Computed values

Calculations on perovskite YScO3 with DFT-r2SCAN (remark: without LO-TO splitting) yield a highest zone-center phonon frequency of 667 cm⁻¹.